crystal & case & functional & remark & energy change on adsorption of the intact molecule (negative if bound) [eV] \\
\hline
amorphous SiO2 with 4.1 OH per nm² & HfCl4 adsorbed on a full inhibitor layer of tris(dimethylamino)(methyl)silane (bound by SiMe(NMe2)3 + H* → SiC5H15N2* + C2H7N; 1.4 per nm²), less one molecule per cell,, 1.45 nm² cell & rev-vdW-DF2//r²SCAN+rVV10 & not checked against measurements; one patch of a glass that a learned potential made; the slab has a lower form & -1.19 \\